Computed values

Task: estimate the LDA result for Cs2FeF6 (space group P-3m1) (spins alternating (10-10) planes).
Answer: maximum spin magnetic moment on a single atom 3.395 μ_B

Task: estimate the r²SCAN result for FeRbO6I (space group P312, no. 149).
Answer: maximum spin magnetic moment on a single atom 1.817 μ_B

Task: estimate the BEEF-vdW result for CsNiRhCl6 (space group P-31m).
Answer: maximum spin magnetic moment on a single atom 1.266 μ_B

Task: estimate the B1WC result for Mn2Li2NiO6 (space group R3, no. 146).
Answer: maximum spin magnetic moment on a single atom 2.854 μ_B